Q: What does r²SCAN+U+rVV10 give for AgFeBrCl3 (P1)?
A: The me* is 10.00 m_e.

Task: estimate the r2SCAN result for Cu2Cr3TaS8 (copper chromium tantalum sulfide) (R-3m).
Answer: elastic constant C11 161 GPa, elastic constant C12 71.4 GPa, elastic constant C13 63.2 GPa, elastic constant C33 154 GPa, elastic constant C44 43.5 GPa and elastic constant C14 7.1 GPa

Q: What does r2SCAN give for TiVRuAl intermetallic (F-43m)?
A: The volume is 14.5 Å³/atom.

Task: estimate the r²SCAN+rVV10 result for NH4I3 (Pnma).
Answer: energy separation between the two highest valence bands 0.00 eV

Q: What does r2SCAN give for MnCo3Ga2 (P-3m1)?
A: The worst-axis ρ0λ is 421 ×10⁻¹⁶ Ω m².

Q: What does r²SCAN+rVV10 give for CrPTeS3 (C2/m)?
A: The VBM-referenced center of mass of the occupied Te 5p partial DOS is -2.35 eV, the sulfur 3p occupation number per atom is 4.5 and the VBM-referenced center of mass of the occupied S 3p partial DOS is -3.09 eV.

Task: estimate the HSE06 result for C4H2O4Pb (P21/c).
Answer: calculated Eg^dir 4.41 eV, calculated fundamental gap including spin–orbit effects 4.30 eV and calculated minimum direct band gap with spin-orbit coupling 4.30 eV

Q: What does r2SCAN give for Ti6Rh5Au intermetallic (Immm)?
A: The E_f is -0.71 eV per atom.

Q: What does r2SCAN give for LiErSe2 (lithium erbium selenide) (R-3m)?
A: The elastic constant C11 is 106 GPa, the elastic constant C12 is 27.6 GPa, the elastic constant C13 is 20.4 GPa, the elastic constant C33 is 71.9 GPa, the elastic constant C44 is 20.0 GPa and the elastic constant C14 is -3.0 GPa.

Task: estimate the r²SCAN+rVV10 result for C7H5CuN4S (P21/c).
Answer: NN C–H separation 1.08 Å, shortest N–N bond length 1.29 Å, NN C–N separation 1.34 Å, shortest C–C bond length 1.39 Å, NN C–S separation 1.71 Å and NN Cu–N separation 1.96 Å

Q: What does r2SCAN give for YRhBi (Pnma)?
A: The E_f is -0.81 eV per atom.

Q: What does r²SCAN+U shifted to the HSE06 gap give for In2GaVO6 (indium gallium vanadium oxide) (R3)?
A: The RI (long-wavelength limit) is 2.05, the high-frequency dielectric constant is 4.19, the refractive index at 589 nm is 2.10, the static electronic birefringence is 0.067, the birefringence at a wavelength of 589 nm is 0.077 and the energy at which direct absorption first reaches 1 per micrometre is 2.92 eV.